Computed values

Calculations on Mo3Ag (Pm-3n, No. 223) with SCAN (remark: doubtful: it includes the strain energy of another functional's geometry) yield a heat of formation of 0.4 eV per atom.